First-principles data

| formula | system | functional | remark | reaction barrier height [eV] | overall energy barrier (largest increase from any state to a subsequent one, including desorption) [eV] |
|---|---|---|---|---|---|
| amorphous SiO2 with 4.1 F per nm² | etch step (*O)SiF3 + *Si-F → *O-*Si + SiF4(g), where the two that stay were already bonded before the step (SiF4 leaving, with a neighbour's F; once the site has reacted with 1 HF), at the Si that starts bonded to F at 1.56, F at 1.57, F at 1.57 and O at 1.61 Å, whose 1.61 Å bond breaks, 1.45 nm² cell | HSE06-D3(BJ)//r2SCAN+rVV10 with a ωB97M-V cluster correction | r2SCAN+rVV10 missed its lab check on barriers; one patch of a glass that a learned potential made; one site of one small amorphous model; the products lie above the transition state; the saddle covers only part of the step; the saddle may be that of another motion; the surface is metastable, as it has a lower form | 2.87 | 3.34 |